Computed values

formula; space group; case; method; remark; net spin magnetization integrated over the cell [μ_B]; maximum spin magnetic moment on a single atom [μ_B]
monoclinic BaSn2O3; C2/c; substitutional arsenic on the oxygen site (site 2 of 2), substituted fraction x = 1/18; r²SCAN; -; 1; 0.231
chalcopyrite CuAlSe2; I-42d; substitutional palladium on the aluminum site, substituted fraction x = 1/10; PBEsol; doubtful: the moment doesn't fit the electron count, so bands are partly filled on this k-mesh; 0.750; 0.213
trigonal Ba3Ga3Si2NbO14; P321; substitutional antimony on the silicon site, substituted fraction x = 1/4; BLYP; -; 1; 0.228
cubic Zn4P6N12Se; I-43m; neutral nitrogen vacancy, 46-atom supercell; LDA; -; 1; 0.333